First-principles data

formula	space group	method	bulk modulus [GPa]
Nd5Sb4Te	I4/m	r2SCAN+rVV10	63
GdCo4B4	P42/nmc	r²SCAN	236
Na3GdBr6	P21/c	r2SCAN+rVV10	21
YPdPb	F-43m	r²SCAN	83
HfTe	P4/nmm	r2SCAN+rVV10	54
CsK2ScV2O8	P-3m1	r²SCAN	60
LuTiSi	P4/nmm	r²SCAN	102
YAsTe	Pnma	r2SCAN+rVV10	72